formula	space group	case	functional	remark	result
ordered Hf₀.₅Zr₀.₅O₂	Pc	aluminum–tantalum defect pair (Al_Hf–Ta_Hf), polar orthorhombic phase, Hf and Zr in alternate (001) planes, charge 0, atom: Al with 6 O at 1.89 to 2.14 Å, part of the defect	r²SCAN ΔSCF	such values missed their lab check, which had only other elements	core-level Al 2p binding-energy shift (relative to Al on Hf's site at charge -1) 0.04 eV; initial-state part of the Al 2p shift (relative to Al on Hf's site at charge -1) 0.03 eV; final-state (screening) part of the Al 2p shift (relative to Al on Hf's site at charge -1) 0.01 eV
quartz (silicon dioxide)	P3₂21	carbon–sodium defect pair (C_O–Naᵢ), in its lowest form at each charge	HSE06	the supercell may bias an open shell's anisotropy; it may have changed its form; not checked against measurements	change in formation energy at +2% biaxial strain in the (001) plane (charge 0) -253 meV
adjacent Nb-on-W and Cl-on-S substitution pair in suspended monolayer 2H-WS₂	-	-	r²SCAN+rVV10	not checked against measurements	formation energy when neutral (from bcc Nb, Cl2 gas, bcc W and α-S) -1.18 eV
near-interfacial oxygen vacancy in the Al₂O₃/Si(001) system	-	6.7 Å into the amorphous Al2O3 from interface 2, the lower (001) face of Si against Al2O3, at a site bonded to 3 Al	HSE06	one site in one model	net spin moment (charge state +2) 0.00 μB; shortest distance across the vacancy, Al-Al (charge state +2) 2.90 Å
reaction Al(N(CH3)2)(iPr-amd)* → Al(iPr-amd)* + N(CH3)2* on Al/Cu-terminated η2-CuAl(001) (axes b < c < a)	-	iPr-amd: N,N'-diisopropylacetamidinate	harmonic transition-state theory on RPBE//rev-vdW-DF2	-	log10 of the forward rate constant in s⁻¹ (200 °C) 5.5; log10 of the forward rate constant in s⁻¹ (300 °C) 7.0; log10 of the forward rate constant in s⁻¹ (400 °C) 8.1; log10 of the backward rate constant in s⁻¹ (300 °C, per site at unit coverages) 12.5
Ni₂Al₃	P-3m1	unsupported 0.2-nm-thick nanosheet with (11-20) faces, made, 1 atomic layer	r2SCAN	this method missed its lab check on elements' work functions	work function 4.65 eV
polar orthorhombic (Pca21) Hf₀.₅Zr₀.₅O₂ with La on 6.25% of the cation sites and Ta on 6.25% of the cation sites	-	(001) film at -2% biaxial strain, one quasi-random Hf14Zr14La2Ta2O64 cell, uniform polarization reversal with oxygen crossing the cation planes, through Pbcm	r²SCAN+rVV10	not checked against measurements	switching barrier 119.8 meV per formula unit; energy of the reversed state relative to the start, with the dopants left in place -0.1 meV per formula unit; spontaneous polarization (half the charge switched along c) 67.2 μC/cm²
H–Ge(111) (one Ge–H bond per surface Ge)	-	band of the symmetric N-C stretch of CH3 bonded to N (3 modes per cell) at the reacting site after the step Ge-H* + Hf(NMe2)4 → Ge-Hf(NMe2)3* + HNMe2, 1.2 nm² cell	PBEsol	not checked against measurements; the product may have lower forms	infrared intensity (per cell, field normal to the surface) 8.0 km/mol
non-crystalline Hf₂Si₂O₅N₂	-	reaction Hf-O + HCl → Hf-Cl + H-O of one molecule with one Hf-O bond, at one 2.33 Å bond picked as typical, with the attacked Hf bonded to 5 O and 3 N, and the leaving O to 1 Si and 2 Hf at angles of 92° and 100° to the bond	r²SCAN on r²SCAN+rVV10 geometries	the same calculation in r2SCAN+rVV10 missed its lab check on reaction energies; a learned potential made the glass; other bonds change too; the search is unsure in glasses with a metal; the molecule falls apart with no barrier; includes a lasting rearrangement of the glass	reaction energy (from the free gas and the empty glass, negative if favourable) 0.61 eV
Pd_3 cluster supported on a MoSe₂ monolayer	-	lowest form found, unreacted with the surface	PBEsol	the same calculation in r2SCAN+rVV10 missed its lab check	binding energy per atom against isolated adatoms (positive if bound) 0.16 eV; energy to detach one atom as an isolated adatom 0.39 eV; energy per atom relative to the bulk metal 1.69 eV; binding energy per atom against free atoms (positive if bound) 2.75 eV
gallium(III) arsenide	-	arsenic–vacancy defect pair (As_Ga–V_Ga), net spin 2 μB at charge +1 and 1 μB at charge 0	HISS	the same atoms are lower as another defect; the spin is unsure; such values missed their lab check	emission width at 0 K (electron capture at charge +1) 0.14 eV
Sn at the Σ5 (001) twist grain boundary in fcc Ir	-	one solute atom per 0.74 nm²	RPBE	the same calculation in r2SCAN missed its lab check	segregation energy from a substitutional site in bulk Ir (negative if bound) (most stable site) -0.86 eV
cubic yttrium(III) oxide	Ia-3	germanium–germanium defect pair (Ge_Y–Ge_Y), charge +2, on the Y site with 6 O at 2.25 to 2.33 Å	r2SCAN	-	Bader charge of O (one atom 3.4 Å from the defect's centre) -1.43 e; Bader charge of O (one atom 3.5 Å from the defect's centre) -1.40 e; Bader charge of O (one atom 3.6 Å from the defect's centre) -1.41 e; Bader charge of O (one atom 4.5 Å from the defect's centre) -1.43 e; Bader charge of Y (one atom 4.7 Å from the defect's centre) 2.21 e; Bader charge of Y (one atom 5.4 Å from the defect's centre) 2.21 e
Al(N(CH3)2)3 adsorbed on Al-terminated RuAl(100) precovered with 1.9 acac per nm²	-	1.61 nm² cell, acac: acetylacetonate	r²SCAN+rVV10//rev-vdW-DF2	the same calculation in rev-vdW-DF2 missed its lab check on clean surfaces	adsorption energy (negative if bound) -3.07 eV; change in adsorption energy from the clean surface (positive if weaker) 0.04 eV
amorphous InGaZnO_x (In/Ga/Zn molar ratio 1/4/1)	-	Ga atom (bonded to 5 O; 3.31 Å from the defect) at interstitial H (charge -1; as a hydroxyl; nearest metals Zn at 2.7 Å, In at 2.7 Å, In at 3.1 Å, Zn at 3.2 Å and Ga at 3.3 Å)	r2SCAN	such values missed their lab check; a learned potential made the glass; metals trap two of the electrons, and in HSE06 such forms are almost never as stable as charge +1	quadrupole coupling C_Q of ⁷¹Ga 9.5 MHz; field-gradient asymmetry η 0.63
Hf₀.₂₅Zr₀.₇₅O₂:Ca (Pca2₁, 3.12% cation-site substitution, 1.56% of O sites vacant for charge balance)	-	stress-free, one quasi-random Zr24Hf7CaO63 cell, uniform polarization reversal with the polar and spacer layers swapping roles	PBEsol	not checked against measurements	switching barrier 45.4 meV per formula unit; energy of the reversed state relative to the start, with the dopants left in place 17.4 meV per formula unit; spontaneous polarization (half the charge switched along c) 49.8 μC/cm²